Q: What does ωB97M-V//ωB97X-D3(BJ) give for dissociative ionization of gaseous Ni(PH3) by electron impact yielding Ni⁺ + PH3 + 2 e⁻ (remark: not checked against measurements; unsure, as CCSD(T) disagrees)?
A: The thermochemical threshold at 0 K is 8.26 eV.